When Ga2NP in R3m is calculated with MACE-MPA-0 (machine-learned potential), the enthalpy of formation is -0.22 eV/atom.